First-principles data

ordered Sn0.375Si0.625 [Amm2] / MACE-MPA-0 (machine-learned potential) / enthalpy of formation 0.14 eV per atom
CsVAs2Te7 [C2] / vdW-DF-C09 (remark: doubtful: it includes the strain energy of another functional's geometry) / enthalpy of formation -0.02 eV per atom
Pd2PtNiGe2 [P-6m2] / PBEsol / enthalpy of formation -0.38 eV per atom
HfZr2CN2 [C2/c] / PBEsol (remark: doubtful: it includes the strain energy of another functional's geometry) / enthalpy of formation -1.65 eV per atom
rock-salt SiC [Fm-3m] / PBEsol (remark: doubtful: it includes the strain energy of another functional's geometry) / enthalpy of formation 0.39 eV per atom [experiment: SiC (phase not stated): formation enthalpy -65.3 kJ/mol (298 K, marked uncertain)]
CSi2 [P3m1] / LDA / enthalpy of formation 0.21 eV per atom
PbC11 [P-6m2] / r²SCAN+rVV10 (remark: doubtful: it includes the strain energy of another functional's geometry) / enthalpy of formation 2.36 eV per atom
Ca3La3Sn2 [Pmmm] / PET-OMat-S (machine-learned potential) / enthalpy of formation -0.41 eV per atom
Li4AgCuP2 [R3m] / PBE+D3(BJ) (remark: doubtful: it includes the strain energy of another functional's geometry) / enthalpy of formation -0.55 eV per atom
LaAlSc2O6 [P-3m1] / PBE / enthalpy of formation -3.04 eV per atom
BiSbSeTe2 [Imm2] / MACE-MPA-0 (machine-learned potential) / enthalpy of formation -0.08 eV per atom
ordered Ta0.25Nb0.75N [R-3m] / PET-OMat-S (machine-learned potential) / enthalpy of formation -0.91 eV per atom